Simulation summary

Compound & System & Method & B–C distance (bond formed in the reaction) [Å] & Bond order (Mayer) of the B–C bond formed on going from reactants to products \\
\hline
intermediate complex in the ligand exchange TaH(CH3)2Cl2 + BH3 → TaH2(CH3)Cl2 + BH2CH3 in the gas phase & singlet, with both the reactant and the product bonds & ωB97X-D3(BJ) & 1.64 & 0.93 \\